First-principles data

Within RPA@r2SCAN, hexagonal silicon ditelluride (No. 194) is found to have a ΔE vs. 1T structure of 252.1 meV/atom.

Within hybrid DFT (HSE06), 2H-vanadium ditelluride (No. 194) (remark: doubtful: it includes the strain energy of another functional's geometry) is found to have a ΔE vs. 1T structure of 78.52 meV/atom.

Within RPA@r2SCAN, 2H-tantalum ditelluride is found to have a ΔE vs. 1T structure of -26.88 meV/atom.

cubic titanium ditelluride (No. 205) was studied in LDA (VWN) (remark: doubtful: it includes the strain energy of another functional's geometry), where its ΔE vs. 1T structure equals 336.6 meV/atom.

Within MACE-MPA-0 (machine-learned potential), hexagonal platinum ditelluride (No. 186) (remark: doubtful: it includes the strain energy of another functional's geometry) is found to have a ΔE vs. 1T structure of 18.41 meV/atom.

Within HSE06+D3(BJ), cubic titanium diselenide (No. 205) (remark: doubtful: it includes the strain energy of another functional's geometry) is found to have a ΔE vs. 1T structure of 327.4 meV/atom.

Within optB88-vdW, monoclinic palladium diselenide (remark: doubtful: it includes the strain energy of another functional's geometry) is found to have a ΔE vs. 1T structure of 4.09 meV/atom.

Within rSCAN, cubic titanium disulfide (No. 205) (remark: doubtful: it includes the strain energy of another functional's geometry) is found to have a ΔE vs. 1T structure of 320.9 meV/atom.

Within PBEsol+SOC, 2H-vanadium disulfide (No. 194) (remark: doubtful: it includes the strain energy of another functional's geometry) is found to have a ΔE vs. 1T structure of -6.26 meV/atom.

CrS2 (Fd-3m) was studied in SevenNet-l3i5 (machine-learned potential) (remark: doubtful: it includes the strain energy of another functional's geometry), where its ΔE vs. 1T structure equals 2.54 meV/atom.